* Sc2Sn3Bi [I41/amd]: DFT-r2SCAN elastic stiffness constant C11 110 GPa, elastic stiffness constant C12 65.0 GPa, elastic stiffness constant C13 41.6 GPa, elastic stiffness constant C33 89.0 GPa, elastic stiffness constant C44 28.3 GPa, elastic stiffness constant C66 52.8 GPa
* Y2Ir3CuGa4 [P-4m2]: DFT-r2SCAN elastic stiffness constant C11 148 GPa, elastic stiffness constant C12 129 GPa, elastic stiffness constant C13 135 GPa, elastic stiffness constant C33 188 GPa, elastic stiffness constant C44 44.7 GPa, elastic stiffness constant C66 41.9 GPa
* Pr3Si2S8Br [C2/c]: DFT-r2SCAN elastic stiffness constant C46 -0.4 GPa
* BaMgB2O5 [C2]: DFT-r2SCAN elastic stiffness constant C46 0.7 GPa
* AgAu2Zn2 [C2/m]: DFT-r2SCAN elastic stiffness constant C44 44.2 GPa, elastic stiffness constant C55 28.3 GPa, elastic stiffness constant C66 49.0 GPa, elastic stiffness constant C15 17.0 GPa, elastic stiffness constant C25 -5.1 GPa, elastic stiffness constant C35 -6.2 GPa
* MgZrPt2Bi2 [I-42d]: DFT-r2SCAN elastic stiffness constant C11 160 GPa, elastic stiffness constant C12 81.3 GPa, elastic stiffness constant C13 79.2 GPa, elastic stiffness constant C33 162 GPa, elastic stiffness constant C44 47.9 GPa, elastic stiffness constant C66 42.3 GPa
* Mg14MnSn [Amm2]: DFT-r2SCAN elastic stiffness constant C44 22.2 GPa, elastic stiffness constant C55 22.8 GPa, elastic stiffness constant C66 21.6 GPa
* Rb3TlCl6 [P21/c]: r2SCAN+rVV10 elastic stiffness constant C11 33.7 GPa, elastic stiffness constant C12 16.1 GPa, elastic stiffness constant C13 12.9 GPa, elastic stiffness constant C22 28.2 GPa, elastic stiffness constant C23 12.2 GPa, elastic stiffness constant C33 29.2 GPa
* Ti5VIr6 [Immm]: DFT-r2SCAN elastic stiffness constant C11 351 GPa, elastic stiffness constant C12 179 GPa, elastic stiffness constant C13 192 GPa, elastic stiffness constant C22 399 GPa, elastic stiffness constant C23 180 GPa, elastic stiffness constant C33 356 GPa
* FeTi5N6 [C2/m]: DFT-r2SCAN elastic stiffness constant C46 16.3 GPa
* Ti3NbGa2C2 [P3m1]: DFT-r2SCAN elastic stiffness constant C11 329 GPa, elastic stiffness constant C12 80.7 GPa, elastic stiffness constant C13 87.0 GPa, elastic stiffness constant C33 288 GPa, elastic stiffness constant C44 120 GPa, elastic stiffness constant C14 -4.7 GPa
* Cu3Ag [C2/m]: DFT-r2SCAN elastic stiffness constant C11 199 GPa, elastic stiffness constant C12 129 GPa, elastic stiffness constant C13 100 GPa, elastic stiffness constant C22 168 GPa, elastic stiffness constant C23 133 GPa, elastic stiffness constant C33 187 GPa
* Zr3Ru2Pd [P4/mmm]: DFT-r2SCAN elastic stiffness constant C11 288 GPa, elastic stiffness constant C12 98.6 GPa, elastic stiffness constant C13 143 GPa, elastic stiffness constant C33 216 GPa, elastic stiffness constant C44 56.8 GPa, elastic stiffness constant C66 45.0 GPa
* VW4Mo [C2/m]: DFT-r2SCAN elastic stiffness constant C46 0.4 GPa
* InSn2I5 [I4/mcm]: r2SCAN+rVV10 elastic stiffness constant C11 28.0 GPa, elastic stiffness constant C12 14.1 GPa, elastic stiffness constant C13 9.0 GPa, elastic stiffness constant C33 27.5 GPa, elastic stiffness constant C44 8.3 GPa, elastic stiffness constant C66 16.6 GPa
* SrFe3Si2 [P63/mmc]: DFT-r2SCAN elastic stiffness constant C11 204 GPa, elastic stiffness constant C12 83.0 GPa, elastic stiffness constant C13 28.6 GPa, elastic stiffness constant C33 157 GPa, elastic stiffness constant C44 51.5 GPa